Formula, Theory, Height of the copper atom over the uppermost atoms of the pristine surface [angstrom], off-site displacement of Cu [angstrom], Shortest Cu–Si distance [angstrom], Shortest Cu–Ti distance [angstrom], net Bader charge of Cu [e], Largest shift in a host atom's position [angstrom]
single Cu-for-Ti substitution 0.2 Å under the mixed Si–Ti termination of Ti₅Si₃(0001), rev-vdW-DF2, -0.44, 0.30, 2.48, 2.83, -0.35, 0.08